Computed values

Calculations on germanium-IV (8 GPa) with CHGNet 0.3.0 (machine-learned potential) yield a ΔH relative to the diamond-cubic phase of -95.07 meV per atom.